First-principles data

a-InGaZnO4 (cooling rate 270 K/ps), Zn atom (bonded to 3 O and 1 H; to 4 O without the defect; 1.76 Å from the defect) at an O vacancy holding one H (charge +1; as H on metal; the missing O was bonded to 1 In and 3 Zn; nearest metals Zn at 1.9 Å, Zn at 1.9 Å, Zn at 2.3 Å, In at 2.4 Å and Ga at 3.6 Å) | HSE06 on r²SCAN geometries (remark: such values missed their lab check; a learned potential made the glass) | zinc-67 quadrupolar coupling C_Q: 19.6 MHz
amorphous oxide with a metal composition of In:Ga:Zn = 1:3:6, Zn atom (bonded to 4 O; 3.66 Å from the defect) at an O vacancy holding two H (charge +2; as one H on metal and a hydroxyl; the missing O was bonded to 1 In, 1 Ga and 2 Zn; nearest metals Ga at 1.9 Å, Zn at 2.0 Å, Zn at 2.2 Å, In at 3.1 Å and Ga at 3.5 Å) | HSE06 on r²SCAN geometries (remark: such values missed their lab check; a learned potential made the glass) | zinc-67 quadrupolar coupling C_Q: 37.4 MHz
amorphous oxide with a metal composition of In:Ga:Zn = 4:2:3, Zn atom (bonded to 3 O and 1 H; to 4 O without the defect; 2.04 Å from the defect) at an O vacancy holding one H (charge -1; as H on metal; the missing O was bonded to 1 In, 1 Ga and 2 Zn; nearest metals Ga at 1.7 Å, Zn at 2.1 Å, In at 2.5 Å, Zn at 2.9 Å and Zn at 3.5 Å) | HSE06 on r²SCAN geometries (remark: such values missed their lab check; a learned potential made the glass; it may ionize in a larger cell; metals trap two of the electrons, and in HSE06 such forms are almost never as stable as charge +1) | zinc-67 quadrupolar coupling C_Q: -43.0 MHz
amorphous oxide with a metal composition of In:Ga:Zn = 1:1:4, Zn atom (bonded to 6 O at 2.03 to 2.44 Å), undefected host, quenched structure no. 3 | LAK on r²SCAN geometries (remark: such values missed their lab check; a learned potential made the glass) | zinc-67 quadrupolar coupling C_Q: 14.9 MHz
amorphous oxide of Ga and Zn in the atomic ratio 1:5, Zn atom (bonded to 4 O; 3.52 Å from the defect) at an O vacancy holding one H (charge +1; as H on metal; the missing O was bonded to 4 Zn; nearest metals Zn at 1.8 Å, Zn at 1.9 Å, Zn at 1.9 Å, Zn at 2.7 Å and Ga at 3.8 Å) | DFT (r2SCAN) (remark: such values missed their lab check; a learned potential made the glass) | zinc-67 quadrupolar coupling C_Q: 31.4 MHz | EFG asymmetry parameter η: 0.56
amorphous oxide of In and Zn in the atomic ratio 1:2, Zn atom (bonded to 4 O; 3.86 Å from the defect) at an O vacancy holding two H (charge +2; as one H on metal and a hydroxyl; the missing O was bonded to 2 In and 2 Zn; nearest metals Zn at 1.9 Å, In at 2.0 Å, In at 2.3 Å, Zn at 3.0 Å and Zn at 3.5 Å) | LAK on r²SCAN geometries (remark: such values missed their lab check; a learned potential made the glass) | zinc-67 quadrupolar coupling C_Q: 18.8 MHz
amorphous In-Zn oxide (In:Zn = 1:3), Zn atom (bonded to 4 O; 3.80 Å from the defect) at an O vacancy (charge 0; the missing O was bonded to 1 In and 3 Zn; nearest metals Zn at 1.7 Å, In at 1.9 Å, Zn at 2.1 Å, Zn at 2.4 Å and Zn at 3.2 Å) | DFT (r2SCAN) (remark: such values missed their lab check; a learned potential made the glass; it may ionize in a larger cell; the sign means little, as η is near 1) | zinc-67 quadrupolar coupling C_Q: 14.1 MHz | EFG asymmetry parameter η: 0.94
amorphous oxide with a metal composition of In:Ga:Zn = 2:3:1, Zn atom (bonded to 5 O at 1.94 to 2.15 Å), undefected host, quenched structure no. 1 | DFT (r2SCAN) (remark: such values missed their lab check; a learned potential made the glass) | zinc-67 quadrupolar coupling C_Q: -14.9 MHz | EFG asymmetry parameter η: 0.84
amorphous In-Ga-Zn oxide (In:Ga:Zn = 1:3:2), Zn atom (bonded to 4 O; 3.88 Å from the defect) at an O vacancy holding one H (charge -1; as H on metal; the missing O was bonded to 1 In, 1 Ga and 2 Zn; nearest metals Zn at 1.4 Å, Ga at 1.6 Å, Zn at 2.3 Å, In at 2.4 Å and Ga at 3.4 Å) | DFT (r2SCAN) (remark: such values missed their lab check; a learned potential made the glass; it may ionize in a larger cell; metals trap two of the electrons, and in HSE06 such forms are almost never as stable as charge +1) | zinc-67 quadrupolar coupling C_Q: 32.4 MHz | EFG asymmetry parameter η: 0.36
amorphous oxide with a metal composition of In:Ga:Zn = 5:1:6, Zn atom (bonded to 3 O and 1 H; to 4 O without the defect; 1.72 Å from the defect) at an O vacancy holding one H (charge -1; as H on metal; the missing O was bonded to 1 In, 1 Ga and 1 Zn; nearest metals In at 1.7 Å, In at 2.0 Å, In at 2.3 Å, Zn at 2.3 Å and Zn at 3.7 Å) | LAK on r²SCAN geometries (remark: such values missed their lab check; a learned potential made the glass; the structure isn't a minimum in HSE06; metals trap two of the electrons, and in HSE06 such forms are almost never as stable as charge +1) | zinc-67 quadrupolar coupling C_Q: 33.8 MHz
amorphous In-Ga-Zn oxide (In:Ga:Zn = 3:2:1), Zn atom (bonded to 5 O; 3.95 Å from the defect) at an O vacancy (charge +2; the missing O was bonded to 4 In; nearest metals In at 2.4 Å, In at 2.6 Å, In at 2.6 Å, In at 2.7 Å and Ga at 3.8 Å) | DFT (r2SCAN) (remark: such values missed their lab check; a learned potential made the glass) | zinc-67 quadrupolar coupling C_Q: 18.7 MHz | EFG asymmetry parameter η: 0.47
amorphous oxide with a metal composition of In:Ga:Zn = 1:2:1, Zn atom (bonded to 5 O at 1.90 to 2.49 Å), undefected host, quenched structure no. 1 | DFT (r2SCAN) (remark: such values missed their lab check; a learned potential made the glass) | zinc-67 quadrupolar coupling C_Q: -28.0 MHz | EFG asymmetry parameter η: 0.74
amorphous oxide with a metal composition of In:Ga:Zn = 2:1:2, Zn atom (bonded to 5 O; 3.47 Å from the defect) at an O vacancy holding one H (charge +1; as H on metal; the missing O was bonded to 1 In, 1 Ga and 1 Zn; nearest metals Ga at 1.6 Å, Zn at 2.0 Å, In at 2.4 Å, Zn at 3.5 Å and Zn at 3.7 Å) | DFT (r2SCAN) (remark: such values missed their lab check; a learned potential made the glass) | zinc-67 quadrupolar coupling C_Q: -14.3 MHz | EFG asymmetry parameter η: 0.83
amorphous oxide with a metal composition of In:Ga:Zn = 1:1:2, Zn atom (bonded to 4 O at 1.90 to 2.09 Å), undefected host, quenched structure no. 5 | r²SCAN with semicore states (remark: such values missed their lab check; a learned potential made the glass) | zinc-67 quadrupolar coupling C_Q: 24.1 MHz
amorphous oxide of In and Zn in the atomic ratio 1:5, Zn atom (bonded to 4 O at 1.89 to 2.01 Å), undefected host, quenched structure no. 2 | LAK on r²SCAN geometries (remark: such values missed their lab check; a learned potential made the glass) | zinc-67 quadrupolar coupling C_Q: -22.0 MHz
amorphous oxide with a metal composition of In:Ga:Zn = 3:1:2, Zn atom (bonded to 3 O and 1 H; to 4 O without the defect; 1.79 Å from the defect) at an O vacancy holding one H (charge -1; as H on metal; the missing O was bonded to 1 In, 1 Ga and 2 Zn; nearest metals Zn at 1.9 Å, Ga at 1.9 Å, Zn at 2.4 Å, In at 3.2 Å and Ga at 3.4 Å) | LAK on r²SCAN geometries (remark: such values missed their lab check; a learned potential made the glass; it may ionize in a larger cell; metals trap two of the electrons, and in HSE06 such forms are almost never as stable as charge +1) | zinc-67 quadrupolar coupling C_Q: -17.6 MHz